Computed values

| Compound | Symmetry | Theory | Remark | Alloy formation enthalpy from the P2/m parent compounds FrRbK2Cl4 and FrRbK2Br4 [meV/atom] |
|---|---|---|---|---|
| FrRbK2Br2Cl2 | P2/m | WC | doubtful: it includes the strain energy of another functional's geometry | 4.769 |